First-principles data

Within PBE, Ga₃PBiSb (space group Imm2, No. 44) (remark: doubtful) is found to have a density of states within about 0.2 eV of the Fermi level of 0.057 states/eV per atom.
Within r²SCAN+rVV10, GeSe2 (space group P-3m1) is found to have a density of states within about 0.2 eV of the Fermi level of 0.205 states/eV per atom.
Within vdW-DF-cx, PdPtCo2O4 (space group C2/m) (-2% biaxial strain in the (010) plane) is found to have a density of states within about 0.2 eV of the Fermi level of 0.153 states/eV per atom.
Within PBEsol, GaHg₂AgY₄ (space group R-3m, No. 166) is found to have a density of states within about 0.2 eV of the Fermi level of 0.987 states/eV per atom, a shear modulus (Hill average) of 29.41 GPa, a Young's modulus (Hill average) of 77.96 GPa, an elastic constant C11 of 120.9 GPa, an elastic constant C12 of 54.38 GPa and an elastic constant C13 of 48.07 GPa.
SnAsGe2 (space group Pmm2) was studied in PBE, where its density of states within about 0.2 eV of the Fermi level equals 0.392 states/eV per atom and its mean Fermi velocity equals 9.604 10⁵ m/s.
Within vdW-DF-cx, AlBNSb (space group Cm, No. 8) (under uniaxial strain of -2.25% in the [010] direction) is found to have a density of states within about 0.2 eV of the Fermi level of 0.312 states/eV per atom.
A 2D sheet of SnTiSe₄ (in-plane εxx = εyy = +1.5%) was studied in PBE, where its density of states within about 0.2 eV of the Fermi level equals 0.212 states/eV per atom.
AlFeBi₂O₆ (space group C2/m, No. 12) (under 4 GPa pressure) was studied in PBE+U (remark: doubtful: the result may owe much to the strain of another method's geometry), where its density of states within about 0.2 eV of the Fermi level equals 0.036 states/eV per atom, its spin polarisation near the Fermi level equals 34.21 % and its largest spin moment on one atom equals 4.211 μB.
Au₂ThGe₂ (space group P4/nmm, No. 129) was studied in optB86b-vdW (remark: doubtful), where its density of states within about 0.2 eV of the Fermi level equals 0.340 states/eV per atom.
Within rVV10, Ni₂PtSi₆ (space group P-3m1, No. 164) is found to have a density of states within about 0.2 eV of the Fermi level of 0.312 states/eV per atom.
Within LDA, Bi₂InAg (space group P-6m2, No. 187) (lattice parameters set to AgInSn₂ values) (remark: doubtful) is found to have a density of states within about 0.2 eV of the Fermi level of 0.529 states/eV per atom.
Within PBE, Al₄O₄TeSe (space group Cmmm, No. 65) is found to have a density of states within about 0.2 eV of the Fermi level of 0.130 states/eV per atom.
fcc palladium (under 20 GPa pressure) was studied in LDA, where its density of states within about 0.2 eV of the Fermi level equals 1.909 states/eV per atom, its mean Fermi velocity equals 3.356 10⁵ m/s, its Drude plasma energy (mean over directions) equals 8.283 eV and its resistivity times mean free path, ρλ (mean over directions) equals 3.714 10⁻¹⁶ Ω m². When Pd (Fm-3m) at ambient pressure is measured, the plasma energy is 6.5 eV (crystalline, Drude fit).
Within LDA, beta-gallium telluride is found to have a density of states within about 0.2 eV of the Fermi level of 0.017 states/eV per atom.
CoNiRu (space group Imm2, No. 44) was studied in PBE, where its density of states within about 0.2 eV of the Fermi level equals 1.339 states/eV per atom and its mean Fermi velocity equals 2.370 10⁵ m/s.
V₂CN (space group P-3m1, No. 164) (under uniaxial strain of +1% in the [0001] direction) was studied in PBEsol, where its density of states within about 0.2 eV of the Fermi level equals 0.839 states/eV per atom, its spin polarisation near the Fermi level equals -7.64 %, its largest spin moment on one atom equals 0.240 μB, its energy relative to the unstrained cell equals 1.795 meV/atom and its uniaxial stress, positive in tension equals 6.389 GPa.